DFT results

Calculations on a substitutional Tc impurity at the Al site in wurtzite AlN (charge +2, spin 1, about C3v symmetry, nucleus: N with 1 Tc at 1.94 Å and 3 Al at 1.96 Å, 1.94 Å from the atom with the most spin) with PBEsol on HSE06 geometries yield an a_iso(¹⁴N) of -1.14 MHz, a ¹⁴N anisotropic hyperfine constant b (A∥ = a + 2b) of -1.74 MHz, a C_Q(¹⁴N) of 1.24 MHz and a net spin within the atom's Voronoi cell of 0.128 electrons.